intermetallic Pd8AlBi2 in #12 by r²SCAN -> formation energy -0.36 eV per atom